Calculated properties

r²SCAN run on InOsO4 (P21/c) finished: D_calc = 8.64 g/cc, energy above the lowest-energy combination of other phases = 1 meV atom⁻¹, atomization energy per atom = 5.05 eV atom⁻¹
r²SCAN run on cubic AuPb3 (Pm-3m, no. 221) finished: D_calc = 12.49 g/cc, energy above the lowest-energy combination of other phases = 116 meV atom⁻¹, DOS at EF = 0.47 per eV per atom; vs lab value: AuPb3 (tetragonal, I-42m): density 12.8 g/cm³
PBE run on CsCl-type FeAl finished: D_calc = 5.79 g/cc, energy above the lowest-energy combination of other phases = -25 meV atom⁻¹, atomization energy per atom = 4.49 eV atom⁻¹, DOS at EF = 1.08 per eV per atom; vs lab value: density 5.56 g/cm³
r2SCAN+U run on Cr3NF5 (P1) finished: D_calc = 4.04 g/cc, energy above the lowest-energy combination of other phases = 186 meV atom⁻¹
r2SCAN+rVV10 run on Ti3Ta2Tc3 (P4mm) finished: D_calc = 10.65 g/cc, energy above the lowest-energy combination of other phases = 52 meV atom⁻¹, atomization energy per atom = 6.83 eV atom⁻¹, DOS at EF = 0.99 per eV per atom
r²SCAN run on cubic LuPaOs2 (Fm-3m, no. 225), no spin finished: D_calc = 16.66 g/cc, atomization energy per atom = 7.05 eV atom⁻¹, DOS at EF = 0.782 per eV per atom
r²SCAN run on pyrochlore Gd2Zr2O7 finished: D_calc = 6.85 g/cc, energy above the lowest-energy combination of other phases = 19 meV atom⁻¹, atomization energy per atom = 7.32 eV atom⁻¹
r2SCAN+rVV10 run on orthorhombic BaAu2SnS4 (C222_1, no. 20) finished: D_calc = 6.40 g/cc, energy above the lowest-energy combination of other phases = -12 meV atom⁻¹, atomization energy per atom = 4.09 eV atom⁻¹; vs lab value: density 6.34 g/cm³ (orthorhombic, calculated from lattice parameters)
r2SCAN+rVV10 run on hexagonal TaBS (P6_3/mmc, no. 194) finished: D_calc = 8.89 g/cc, energy above the lowest-energy combination of other phases = -52 meV atom⁻¹, atomization energy per atom = 6.96 eV atom⁻¹, DOS at EF = 0.05 per eV per atom
r²SCAN run on tetragonal Na4Mn3CdAs4 (P-42m, no. 111) finished: D_calc = 4.33 g/cc, energy above the lowest-energy combination of other phases = 25 meV atom⁻¹, atomization energy per atom = 2.83 eV atom⁻¹
r²SCAN run on trigonal Li3Nb4S8 (P-3m1, no. 164) finished: D_calc = 4.29 g/cc, energy above the lowest-energy combination of other phases = 24 meV atom⁻¹, atomization energy per atom = 5.06 eV atom⁻¹, DOS at EF = 0.20 per eV per atom
r2SCAN+U run on monoclinic Mn2TaMoO6 (P2_1/c, no. 14) finished: D_calc = 7.06 g/cc, energy above the lowest-energy combination of other phases = 12 meV atom⁻¹
r²SCAN run on NaFe(SeO4)2 (C2/m) finished: D_calc = 3.78 g/cc, energy above the lowest-energy combination of other phases = -25 meV atom⁻¹, atomization energy per atom = 3.90 eV atom⁻¹
r2SCAN+U run on SrCaMn2O4 (R-3m) finished: D_calc = 4.80 g/cc, energy above the lowest-energy combination of other phases = 72 meV atom⁻¹
r²SCAN run on cubic Co3ZnC (Pm-3m, no. 221) finished: D_calc = 8.17 g/cc
PBE+U run on LiCrVF6 (P312) finished: D_calc = 3.69 g/cc